Simulation summary

a-Si3N4 with 4.3 NH2/nm² and 4.3 NH/nm², reaction MoO2Br2 → MoO2Br2* (in which the surface's Si-N bond parts) at a full inhibitor layer of acetic acid (bound by AcOH + NH2* → C2H3O2* + NH3; 4.3 per nm²), less one molecule per cell,, surface cell area 1.16 nm², p = 10 Pa; transition-state theory on rev-vdW-DF2//r²SCAN+rVV10 (remark: not checked against measurements; its edge-sharing tetrahedra may be unusually reactive; one patch of a glass that a learned potential made; the slab has a lower form; with estimated vibrations); log10 of the first-order rate constant for reaction of the adsorbed species, in s⁻¹, at 400 °C 4.5
amorphous SiO2 with 4.1 OH per nm², reaction O-[C3H9Si]* + SiH(NMe2)3 → O-SiH(NMe2)2* + [C3H9Si]NMe2 (SiH(NMe2)3 = tris(dimethylamino)silane) at a full inhibitor layer of (dimethylamino)trimethylsilane (bound by SiMe3(NMe2) + H* → SiC3H9* + C2H7N; 2.8 per nm²), 1.45 nm² cell, gas at 10 Pa; transition-state theory on ωB97M-V//r²SCAN+rVV10 (remark: not checked against measurements; one patch of a glass that a learned potential made; the slab has a lower form; with estimated vibrations); log10 of the first-order rate constant for reaction of the adsorbed species, in s⁻¹, at 250 °C -14.5
amorphous Al2O3 with 7.2 OH/nm², reaction [C5H7O2]* + AlMe2(OiPr) → Me* + [C5H7O2]AlMe(OiPr)* (AlMe2(OiPr) = isopropoxodimethylaluminium) at a full inhibitor layer of acetylacetone (enol) (bound by Hacac + OH* → C5H7O2* + H2O; 3.6 per nm²), surface cell area 1.11 nm², p = 10 Pa; transition-state theory on HSE06-D3(BJ)//r²SCAN+rVV10 (remark: not checked against measurements; a higher saddle may lie on the way; an unconfirmed saddle; one patch of a glass that a learned potential made; the slab has a lower form; with estimated vibrations); log10 of the first-order rate constant for reaction of the adsorbed species, in s⁻¹, at 250 °C -10.2
clean ruthenium (0001) surface, reaction Ru(dmbd)(CO)3 → C9H9O3Ru* + H* (by C-H scission; Ru(dmbd)(CO)3 = tricarbonyl(2,3-dimethylbutadiene)ruthenium) at a full inhibitor layer of 3-hexyne (bound by hexyne → C6H9* + ½ H2; 3.2 per nm²), surface cell area 1.57 nm², p = 10 Pa; transition-state theory on optB88-vdW//r²SCAN+rVV10 (remark: not checked against measurements; the inhibitors move aside, over an unknown barrier; with estimated vibrations); log10 of the first-order rate constant for reaction of the adsorbed species, in s⁻¹, at 250 °C -7.9
amorphous HfO2 with 6.7 OH per nm², reaction O-H* + Mo(C6H6)2 → O-Mo(C6H6)(C6H6·H)*, 1.19 nm² cell, gas at 10 Pa; transition-state theory on rev-vdW-DF2//r²SCAN+rVV10 (remark: this method missed its lab check on sticking probabilities; a lower path may exist; one patch of a glass that a learned potential made; with estimated vibrations); log10 of the first-order rate constant for reaction of the adsorbed species, in s⁻¹, at 250 °C -2.0